Calculated properties

We ran DFT-PBEsol on a neutral B interstitial in W2MoN3 [R32] (24-atom cell) and found that its largest displacement of a host atom is 0.726 Å.
We ran DFT-r2SCAN on the (100) surface of Pt3Ni4 [C2/m] (16.0 Å film) and found that its net magnetization is 0.63 μ_B/atom.
We ran DFT-PBE on substitutional Ti on the Hf site in HfPtSi [Pnma] (1 out of 8) and found that its a-axis lattice constant is 6.577 Å, its unit cell dimension b is 3.894 Å, its cell parameter along the c axis is 7.560 Å, its mean dopant–neighbour distance over the 15 closest atoms is 3.025 Å and its relative change in mean atomic volume is -0.888 %.
We ran rev-vdW-DF2 on C49 hafnium disilicide [Cmcm] and found that its electronic DOS in a window of about ±0.2 eV centered on the Fermi energy is 0.243 states/eV per atom.